{"formula": "LuNbO4", "sg": "P-4m2", "xc": "GGA-PBEsol", "remark": "doubtful", "effective mass of electrons [m_0]": 0.60}